First-principles data

clean (111) surface of rhodium, O atom (in C5H7CuO2; bonded to C and Cu; one of 2 alike) of the adsorbed product of the step Cu(acac)2 → Cu(acac)* + acac*, 1.01 nm⁻² coverage / r2SCAN+rVV10 (remark: the product may have lower forms) / interatomic distance between bonded O and C atoms 1.25 angstrom / interatomic distance between bonded O and Cu atoms 2.02 angstrom / height relative to the topmost heavy atom of the surface before adsorption 2.9 angstrom
α-cristobalite SiO2(101) with 4.9 single silanols per nm², O atom (in CHCoO2; bonded to C and Co; one of 2 alike) of the adsorbed product of the step O-Co(C5H5)* + HCOOH → O-Co(O2CH)* + CpH (earlier: CoCp2 binds at O-H and loses Cp as CpH), coverage 0.61 per nm² / r2SCAN+rVV10 (remark: the product may have lower forms) / interatomic distance between bonded O and C atoms 1.25 angstrom / interatomic distance between bonded O and Co atoms 2.05 angstrom / height relative to the topmost heavy atom of the surface before adsorption 2.7 angstrom